Simulation summary

| formula | symmetry | method | average Ca Bader charge [e] | average Ir Bader charge [e] | average Pt Bader charge [e] | average Ga Bader charge [e] |
|---|---|---|---|---|---|---|
| Ga2PtIrCa | P4/nmm | DFT (r2SCAN) | 1.45 | -1.54 | -0.89 | 0.49 |